Simulation summary

| formula | symmetry | case | method | remark | result |
|---|---|---|---|---|---|
| amorphous In-Ga-Zn oxide (In:Ga:Zn = 5:1:6) | - | O atom (bonded to 1 In and 3 Zn at 1.95 to 2.13 Å), defect-free, quenched sample 1 | r2SCAN with semicore states | such values missed their lab check; a learned potential made the glass | ¹⁷O quadrupolar coupling constant C_Q -3.01 MHz |
| H-Si(111) with one Si-H bond on each topmost Si atom | - | recoil ejection of Si from the surface, kick along the outward normal to the Si atom, which has 4 Si-Si bonds to the surface and lies 2.26 Å below the highest atom, 1.15 nm² cell at 0 K, one trajectory after a recoil of 13.28 eV | r2SCAN molecular dynamics | - | magnetic moment from the spin density inside the Si's atomic spheres at a simulation time of 49.03 fs 0.01 μ_B; magnetic moment from the spin density inside the Si's atomic spheres at a simulation time of 60.52 fs 0.43 μ_B; magnetic moment from the spin density inside the Si's atomic spheres at a simulation time of 75.92 fs 0.51 μ_B; magnetic moment from the spin density inside the Si's atomic spheres at a simulation time of 93.03 fs 0.51 μ_B; magnetic moment from the spin density inside the Si's atomic spheres at a simulation time of 115.03 fs 0.56 μ_B |
| amorphous In-Zn mixed oxide with a molar In-to-Zn ratio of 1:1 | - | O atom (neighbours Zn at 1.89 Å (which has 3 O), Zn at 1.98 Å (4 O), In at 2.11 Å (6 O); 3.25 Å from the defect) at an O vacancy (charge +1; the missing O was bonded to 1 In and 3 Zn; nearest metals In at 1.7 Å, Zn at 2.2 Å, Zn at 2.4 Å, Zn at 2.9 Å and Zn at 3.3 Å) | LAK on r2SCAN geometries | not checked against measurements; a learned potential made the glass; it may ionize in a larger cell; this form is never the stable one in HSE06 | ¹⁷O a_iso -41.5 MHz; ¹⁷O hyperfine tensor eigenvalue closest to zero -31.6 MHz; intermediate-magnitude principal value of the ¹⁷O hyperfine tensor -31.7 MHz; principal value of A(¹⁷O) with the largest magnitude -61.2 MHz |
| a free-standing (111) film of 5 cation layers cut from cubic P-43m HfO2 | - | at -1.5% biaxial strain, bare, held to its symmetry | one-shot HSE06 on r2SCAN+rVV10 orbitals and geometries | not checked against measurements; keeps its phase only while its symmetry is held; the k-mesh can miss a band edge | electron affinity from the bulk CBM at the positive polar surface 2.36 eV; electron affinity χ of the negatively poled surface, referenced to the bulk conduction band minimum 2.44 eV |
| the reaction SiClCH3* → CH3* + SiCl* on Si-terminated C54-TiSi2(111) | - | - | rev-vdW-DF2 | - | dTS(C-Si), breaking bond 2.38 Å; abs(ν_imag) at the TS, rigid slab 233 cm-1; net adsorbate charge at the transition state from Bader analysis -0.56 e; change in forward activation energy on including zero-point energy -0.05 eV |
| aqueous Si–N bond cleavage by HF and H3O⁺ at a Si(OH)-NH corner site of the Si4(NH)6 cage model of silicon nitride (other corners H-terminated) | - | adduct-free direct pathway, 1 M etchant as a preformed complex, 3 added explicit waters | PBE0-D3(BJ)/SMD//B3LYP-D4 | this method missed its lab check; ωB97M-V's Si-N barriers are far below those from measured etch rates | largest free energy barrier at 25 °C measured from the reactants or any preceding minimum 22.9 kJ mol⁻¹; base-10 logarithm of the per-bond Eyring rate in s⁻¹ at 25 °C and a pre-associated etchant concentration of 1 mol L⁻¹ 8.8 |
| Mo | Im-3m | bismuth replacing molybdenum at the pure edge (1/2)⟨111⟩ dislocation, b = 1/2⟨111⟩, line direction ⟨112⟩, slip plane (110), defect spacing of 7.7 Å along the line | DFT-PBEsol | - | nearest-neighbor distance of Bi at the dislocation core 2.78 Å; Loewdin partial charge of the bismuth atom at the dislocation core -0.08 e; distance from the dislocation core center to the most stable site 1.8 Å; excess Voronoi volume of its most stable site in the clean dislocation core 15.5 % |
| amorphous multicomponent oxide with In, Ga and Zn cations in a mole ratio of 10:1:1 | - | In atom (bonded to 6 O at 2.10 to 2.46 Å), undefected host, quenched structure no. 1 | r2SCAN with semicore states | such values missed their lab check, which had only other elements; a learned potential made the glass; the sign means little, as η is near 1 | ¹¹⁵In NMR quadrupolar coupling parameter C_Q 196 MHz |
| GaCl3(ads) on clean Rh(111) | - | undissociated, 1.01 molecules/nm² | r2SCAN+rVV10 | at best metastable, as a reacted form is lower in r2SCAN+rVV10 | net atoms-in-molecules (Bader) charge on the adsorbate -0.32 e; adsorbate-induced work-function shift, Δφ 0.65 eV |
| pristine (0001) face of the α polymorph of Al2O3 | - | ordered monolayer of the thiol C12H26S (R-SH → RS* + H*, R = dodecyl, H* on a surface anion), Γ = 5.11 molecules nm⁻², 1/cell | rev-vdW-DF2 | this kind of calculation missed its lab check | ML thickness (top atom of uncoated substrate to top atom of film, leaving out H) 15.7 Å |
| amorphous Ta2O5 with 4.7×10¹⁴ OH/cm² | - | MoCl5 adsorbed on a full inhibitor layer of ethanol (bound by EtOH + OH* → C2H5O* + H2O; 4.7 per nm²), less one molecule per cell,, 1.27 nm² surface unit cell | transition-state theory on r2SCAN+rVV10 | not checked against measurements; it binds more strongly between the inhibitors; one patch of a glass that a learned potential made; rates may be too high at low temperature; the slab has a lower form; with estimated vibrations | activation energy of non-dissociative desorption at 400 °C (Arrhenius) 1.02 eV; log₁₀ of the Arrhenius prefactor for desorption of the intact molecule, in s⁻¹, at 400 °C 16.9; decadic logarithm of the molecular desorption rate constant in s⁻¹ at 250 °C 7.1; decadic logarithm of the molecular desorption rate constant in s⁻¹ at 400 °C 9.3; decadic logarithm of the molecular desorption rate constant in s⁻¹ at 550 °C 10.7 |
| Cu | Fm-3m | Cl-O pair (Cl on Cu's site and interstitial O), 108-site supercell, 3.02 Å apart, sharing no host neighbours, O beside 6 Cu | RPBE on rescaled r2SCAN geometries | not checked against measurements | Eb (positive if bound) 0.376 eV |
| bare Ru(0001) surface | - | ordered monolayer of the phosphonic acid C12H27O3P (R-PO(OH)2 → RPO3* + H2, R = dodecyl), Γ = 4.54 molecules nm⁻², 2/cell | optB88-vdW on rev-vdW-DF2 geometries | this kind of calculation missed its lab check; such changes were mostly too negative; noisy by about 0.05 eV | work-function modification Δϕ due to the coating -1.16 eV |
| V_O defect in the interface region of a-ZrO2 on a-Al2O3 | - | 3.1 Å from interface 2 in a-ZrO2, coordinated by 2 Zr | hybrid DFT (HSE06) | one site in one model; a lower structure may be missing; this method missed its lab check | vertical defect level above the valence band edge of amorphous ZrO2, charge state +2 to +1 4.97 eV; E_rel (q: +2 → +1, after the vertical transition) 0.98 eV; vertical defect level above the valence band edge of amorphous ZrO2, charge state +1 to +2 2.57 eV; E_rel (q: +1 → +2, after the vertical transition) 1.43 eV; configuration coordinate displacement ΔQ for the +2/+1 transition 3.6 amu^½ Å |
| a shorted capacitor of polar (Pca21) Hf0.5Zr0.5O2 (001) between W(110) electrodes | - | 8 cation planes thick, ordered alloy, bcc W strained to fit the film, abrupt single-domain model, polarization counted from cubic fluorite, with 1/2 F added for each outermost cation at its top interface, at the bottom electrode | TASK on r2SCAN+rVV10 geometries | the same calculation in r2SCAN+rVV10 missed its lab check; includes any change in the interface's bonding | n-type Schottky barrier for P away from the electrode relative to P toward it -0.22 eV |
| one Li atom on free-standing pristine monolayer h-BN | - | - | HSE06+rVV10 on r2SCAN+rVV10 geometries | not checked against measurements | trans-sheet penetration energy barrier measured from the as-landed position 6.85 eV |